| formula | space group | system | theory | formation energy from the elements [eV per atom] |
|---|---|---|---|---|
| Hf2O3 | P-4m2 | no spin | r2SCAN meta-GGA | -3.32 |